Simulation summary

We ran GFN1-xTB (tight binding) on Ga4Al3As7 (Cm) (Cm order with 52% unlike pairs) and found that its energy relative to the Cm ordering with 48% unlike pairs is -1.308 meV/atom.